Crystal  Space group  System  Method  Remark  Result
rhombohedral ordered Al<sub>0.5</sub>In<sub>1.5</sub>O<sub>3</sub>  R-3, rhombohedral  R3 chemical order, 12% hetero-pairs  DFT-LDA  -  mean electron effective mass 0.22 electron masses
monoclinic ZrTaSiGe  Pm, monoclinic  -  revPBE  -  calculated band gap 0.00 eV
monoclinic Pt<sub>5</sub>RuGe<sub>2</sub>Si  Pm, monoclinic  +2% biaxial strain parallel to (100), zero out-of-plane strain  GGA-PBE  -  mean distance to the nearest neighbour 2.458 Å; shortest distance from Si to its first shell of neighbours 2.365 Å; longest distance from Si to its first shell of neighbours 2.586 Å
monoclinic ordered In<sub>0.5</sub>Al<sub>0.25</sub>Ga<sub>0.25</sub>N  Cm, monoclinic  -  MS2  doubtful: the cell isn't fully relaxed  mean electron effective mass 0.11 electron masses
cubic ErVO<sub>3</sub>  Pm-3m, cubic  -  GGA-PBEsol  -  formation energy -2.91 eV per atom
trigonal ordered Cd<sub>0.5</sub>Mg<sub>0.5</sub>S  P3m1, trigonal  -  GGA-PBEsol  -  volume 23.7 Å³ per atom
monoclinic ordered Sn<sub>0.5</sub>Ge<sub>0.25</sub>Si<sub>0.25</sub>  Pm, monoclinic  uniaxial [001] strain of -3%, laterally clamped  GGA-PBEsol  -  energy relative to the unstrained cell 9.497 meV/atom; uniaxial stress, positive in tension -3.651 GPa
h-WO<sub>3</sub>  P6/mmm, hexagonal  +1% [11-20] uniaxial strain  GLLB-SC  doubtful  hole mass (harmonic mean over directions) 2.181 m_e
SiGe  Pmma  +2.4% biaxial strain in the (100) plane, other dimensions held  GGA-PBE  -  mean distance to the nearest neighbour 2.448 Å; shortest distance from Ge to its first shell of neighbours 2.481 Å; longest distance from Ge to its first shell of neighbours 2.500 Å
monoclinic ordered W<sub>0.5</sub>Mo<sub>0.5</sub>S<sub>0.75</sub>Te<sub>1.25</sub>  Pm, monoclinic  +1.5% [100] uniaxial strain  DFT-LDA  -  mean electron effective mass 0.65 electron masses
cubic BSb  -  -  revPBE+D3(BJ)  -  hole mass (harmonic mean over directions) 0.207 m_e
rhombohedral ordered CdSn<sub>0.5</sub>Ge<sub>0.5</sub>O<sub>3</sub>  R3, rhombohedral  lattice fixed to that of Zn<sub>2</sub>SnGeO<sub>6</sub>  B3LYP  -  calculated smallest direct gap 3.419 eV